Computed values

r²SCAN with HSE06 band edges predicts that Cu_Li in ferroelectric lithium tantalate (in the growth that favours it most, with chemical potentials relative to the elements of 0 eV for Cu and -3.07 eV for Li) (remark: not checked against measurements) has a formation energy with Fermi level at valence band top (charge +4) of -5.63 eV, a formation energy with Fermi level at valence band top (charge +3) of -5.09 eV, a formation energy with Fermi level at valence band top (charge +2) of -4.40 eV, a formation energy with Fermi level at valence band top (charge +1) of -2.46 eV, a formation energy with Fermi level at valence band top (charge 0) of 0.48 eV and a formation energy with Fermi level in mid gap of 0.26 eV.
r²SCAN with HSE06 band edges predicts that interstitial Mg in zinc-blende CdS (space group F-43m) (in the growth that favours it most, with chemical potentials relative to the elements of -1.74 eV for Mg) (remark: a lower state may be missing; not checked against measurements) has a formation energy with Fermi level at valence band top (charge +2) of -1.87 eV and a formation energy with Fermi level in mid gap of 0.24 eV.
HSE06 gives interstitial Mo in B-Nb2O5 (space group C2/c) (with the pure elements as reservoirs) (remark: a lower state may be missing; an unsure finite-size correction; a hybrid suits this metal reservoir poorly; not checked against measurements) a formation energy with Fermi level at valence band top (charge +6) of -16.20 eV.
r²SCAN with HSE06 band edges predicts that Re_Sc in scandium aluminum nitride (ScAl₇N₈) (space group Cm, #8) (an ordered alloy, in the growth that favours it most, with chemical potentials relative to the elements of 0 eV for Re and -3.33 eV for Sc) (remark: the host itself is unstable; the chemical potentials are unsure; not checked against measurements) has a formation energy with Fermi level at valence band top (charge +2) of -2.67 eV, a formation energy with Fermi level at valence band top (charge +1) of 0.05 eV, a formation energy with Fermi level at valence band top (charge 0) of 3.57 eV, a formation energy with Fermi level at valence band top (charge -1) of 8.11 eV, a formation energy with Fermi level at valence band top (charge -2) of 12.87 eV and a formation energy with Fermi level in mid gap of 2.68 eV.
HSE06 predicts that B_O in bixbyite indium oxide (with the pure elements as reservoirs) (remark: not checked against measurements) has a formation energy with Fermi level at valence band top (charge +4) of -6.53 eV and a formation energy with Fermi level at valence band top (charge +3) of -4.66 eV.
r²SCAN with HSE06 band edges predicts that Sn on Zr's site in ZrO2 (space group Pca21) (in the growth that favours it most, with chemical potentials relative to the elements of 0 eV for Sn and -5.58 eV for Zr) (remark: not checked against measurements) has a formation energy with Fermi level at valence band top (charge 0) of 0.53 eV, a formation energy with Fermi level at valence band top (charge -1) of 5.11 eV, a formation energy with Fermi level at valence band top (charge -2) of 9.23 eV and a formation energy with Fermi level in mid gap of 0.53 eV.
HSE06 gives Y_C in 4H-silicon carbide (on the 2a site with 4 Si neighbours at a mean 1.89 Å, with the pure elements as reservoirs) (remark: a hybrid suits this metal reservoir poorly; not checked against measurements) a formation energy with Fermi level at valence band top (charge -1) of 13.22 eV.
r²SCAN with HSE06 band edges gives Clᵢ in cassiterite (tin dioxide) (in the growth that favours it most, with chemical potentials relative to the elements of -1.2 eV for Cl) (remark: a lower state may be missing; not checked against measurements) a formation energy with Fermi level at valence band top (charge +2) of 3.92 eV, a formation energy with Fermi level at valence band top (charge +1) of 4.55 eV, a formation energy with Fermi level at valence band top (charge -1) of 9.48 eV and a formation energy with Fermi level in mid gap of 5.98 eV.
r²SCAN with HSE06 band edges + a polaron self-interaction correction gives Znᵢ in HZO (HfZrO₄) (space group Cmmm, #65) (in the growth that favours it most, with chemical potentials relative to the elements of 0 eV for Zn) (remark: a lower state may be missing; not checked against measurements) a formation energy with Fermi level at valence band top (charge +1) of -0.03 eV.
r²SCAN with HSE06 band edges predicts that Ge_Si in B20 ruthenium monosilicide (in the growth that favours it most, with chemical potentials relative to the elements of -0.55 eV for Ge and -1.32 eV for Si) (remark: an unsure finite-size correction; not checked against measurements) has a formation energy with Fermi level at valence band top (charge 0) of 0.12 eV and a formation energy with Fermi level in mid gap of 0.12 eV.
r²SCAN with HSE06 band edges gives Wᵢ in C-type dysprosium oxide (in the growth that favours it most, with chemical potentials relative to the elements of 0 eV for W) (remark: a lower state may be missing; an unsure finite-size correction; the guest's 4f shell is frozen; not checked against measurements) a formation energy with Fermi level at valence band top (charge +6) of -9.30 eV, a formation energy with Fermi level at valence band top (charge +5) of -7.79 eV, a formation energy with Fermi level at valence band top (charge +4) of -5.94 eV, a formation energy with Fermi level at valence band top (charge +3) of -4.02 eV and a formation energy with Fermi level in mid gap of 4.16 eV.
HSE06 predicts that interstitial N in hexagonal La2O3 (space group P-3m1) (with the pure elements as reservoirs) (remark: a lower state may be missing; the guest may have taken a host atom's site; not checked against measurements) has a formation energy with Fermi level at valence band top (charge -3) of 12.70 eV.